First-principles data

At the DFT-PBEsol level, rhombohedral ordered MgSe₀.₅Te₀.₅ (R3̄m, #166) (-2.4% (0001) biaxial strain, out-of-plane dimension fixed) shows a calculated smallest direct gap of 1.384 eV.